Calculated properties

* SrMg$_5$Se$_5$S (Cm, No. 8): SCAN+rVV10 orientationally averaged effective hole mass (harmonic average) 0.480 m_e
* ScBi$_7$O$_4$S$_8$ (I4mm, No. 107): r2SCAN+D3(BJ) orientationally averaged effective hole mass (harmonic average) 0.191 m_e, enthalpy of mixing ΔH$_{mix}$ from the P4/nmm end members Bi$_2$OS$_2$ and Sc$_2$OS$_2$ -3.925 meV per atom
* CdBr2 (R-3m), sheet, 1 layer: HSE12s (remark: doubtful) orientationally averaged effective hole mass (harmonic average) 1.006 m_e
* Ca3PBr3 (Pm-3m): mBEEF orientationally averaged effective hole mass (harmonic average) 0.546 m_e
* ordered In$_{0.6}$Ga$_{0.4}$As (C2, No. 5): DFT (r2SCAN) orientationally averaged effective hole mass (harmonic average) 0.079 m_e
* Mg$_2$HgSe$_2$Te (Cmc2$_1$, No. 36): hybrid DFT (HSE06) orientationally averaged effective hole mass (harmonic average) 0.431 m_e
* SrTeF$_6$ (C2/m, No. 12): TASK (remark: doubtful) orientationally averaged effective hole mass (harmonic average) 1.422 m_e
* Ba$_3$In$_2$O$_4$S$_2$ (I4/mmm, No. 139): optPBE-vdW orientationally averaged effective hole mass (harmonic average) 0.531 m_e